Q: What does ωB97M-V//ωB97X-D3(BJ) give for the gas-phase dissociative electron attachment e⁻ + SiMe3(iBu) → SiMe3⁻ + iBu (remark: not checked against measurements)?
A: The thermochemical threshold Eth(0 K) is 2.95 eV.

Q: What does ωB97M-V//ωB97X-D3(BJ) give for dissociative electron ionisation of an isolated NHF molecule into NF⁺, atomic hydrogen and 2 outgoing electrons (remark: not checked against measurements)?
A: The thermochemical threshold Eth(0 K) is 15.37 eV.

Task: estimate the PBE0-D3(BJ)//ωB97X-D3(BJ) result for electron-impact dissociative attachment of PtOBr gas forming PtO and Br⁻ (remark: not checked against measurements; a ground state's spin is unsure).
Answer: thermochemical threshold Eth(0 K) -0.37 eV

Task: estimate the PBE0-D3(BJ)//ωB97X-D3(BJ) result for electron-impact dissociative attachment of BOF gas forming BF and O⁻ (remark: not checked against measurements).
Answer: thermochemical threshold Eth(0 K) 6.09 eV

Q: What does CCSD(T)//ωB97X-D3(BJ) give for the gas-phase ion-pair formation e⁻ + TaH3 → TaH2⁺ + H⁻ + e⁻ (remark: not checked against measurements)?
A: The thermochemical threshold Eth(0 K) is 9.83 eV.

Q: What does r2SCAN-D4//ωB97X-D3(BJ) give for dissociative electron ionisation of an isolated TiCl2(NH2) molecule into TiCl(NH2)⁺, atomic chlorine and 2 outgoing electrons (remark: not checked against measurements)?
A: The thermochemical threshold Eth(0 K) is 12.08 eV.

Task: estimate the PBE0-D3(BJ)//ωB97X-D3(BJ) result for the gas-phase ion-pair formation e⁻ + InCl(NEt2) → In(NEt2)⁺ + Cl⁻ + e⁻ (remark: not checked against measurements).
Answer: thermochemical threshold Eth(0 K) 5.63 eV

Task: estimate the ωB97M-V//ωB97X-D3(BJ) result for the gas-phase dissociative ionization e⁻ + CF3SO3H → CF3SO3 + H⁺ + 2 e⁻ (parent molecule: trifluoromethanesulfonic acid) (remark: not checked against measurements).
Answer: thermochemical threshold Eth(0 K) 18.15 eV